Q: What does PBE+D3(BJ) give for monoclinic NbWN2Cl2 (#8)?
A: The heat of formation is -0.6 eV/atom.

In the lab, GeSb2Te4 (layered tetradymite-like, R-3m) shows a formation enthalpy of -79.14 kJ/mol, or -0.1172 eV/atom (298 K, silver-saturated, extrapolated from 455-505 K, EMF of galvanic cells).
Task: estimate the WC result for GeSb2Te4 (I-4m2) (remark: doubtful: it includes the strain energy of another functional's geometry).
Answer: heat of formation 0.0 eV/atom